DFT results

According to HSE06, monoclinic WMgPb2O6 (C2/m, monoclinic) has a theoretical electronic band gap of 3.2 eV.